DFT results

crystal	symmetry	system	theory	result	measured
Na2LiCuS2	Ibam	-	DFT (PBE)	volume 17.3 Å³/atom	-
Fe3Al2Si4	#63	-	DFT (PBE)	crystallographic density D_x 4.93 g/cm3; decomposition energy (negative if stable) 8 meV atom⁻¹; cohesive energy (E_coh) 4.85 eV atom⁻¹; N(E_F) 0.22 per eV per atom	-
BiB3O6	#5	-	r2SCAN+rVV10	crystallographic density D_x 5.19 g/cm3; decomposition energy (negative if stable) 37 meV atom⁻¹; cohesive energy (E_coh) 6.19 eV atom⁻¹	density = 4.9 g/cm³
Cs2NaTiBr6	#225	double counting: following, kelvin: 600	PBEsol+DMFT at 600 K	magnetic-ion contribution to the states at the poorer edge of the DMFT gap (0 if there is no gap or a wide band sets it) 86 %	-